Calculated properties

Within ωB97M-V/SMD//B3LYP-D4 with no outer waters, aqueous [La(C6H4O2)(H2O)7]⁺ (capped square antiprismatic, singlet, ligand bound by 2 phenolic O; ligand, in any protonation state: catecholate) is found to have a La partial atomic charge (IAO) of 1.67 e, an intrinsic atomic orbital charge on the catecholate ligand of -1.37 e, a mean IAO fragment charge per aquo ligand of 0.10 e and an IAO charge on the most positive H of 0.425 e.